Simulation summary

With B2GP-PLYP-D3(BJ)//ωB97X-D3(BJ), we obtain for the gas-phase electron-impact dissociative ionization e + WF3(OH) → WF2(OH)⁺ + F + 2e (remark: not checked against measurements; a ground state's spin is unsure) a reaction threshold energy from thermochemistry at 0 K of 13.17 eV. With r2SCAN-D4//ωB97X-D3(BJ), we obtain for the gas-phase dissociative ionization e⁻ + TiF(NMe2) → Ti(NMe2)⁺ + F + 2 e⁻ (remark: not checked against measurements) a reaction threshold energy from thermochemistry at 0 K of 12.44 eV. With r2SCAN-D4//ωB97X-D3(BJ), we obtain for the gas-phase dipolar dissociation e⁻ + NbBr → Nb⁺ + Br⁻ + e⁻ (remark: not checked against measurements; an atom's spin-orbit lowering may be too small) a reaction threshold energy from thermochemistry at 0 K of 7.66 eV. Calculations on the gas-phase ion-pair formation e⁻ + IrMeF2 → IrMeF⁺ (rearranged) + F⁻ + e⁻ with r2SCAN-D4//ωB97X-D3(BJ) (remark: not checked against measurements) yield a reaction threshold energy from thermochemistry at 0 K of 9.83 eV.